Computed values

We ran r2SCAN+rVV10 on orthorhombic Al₃AsP₂ (Imm2) and found that its formation energy from the elements is -0.7 eV/atom.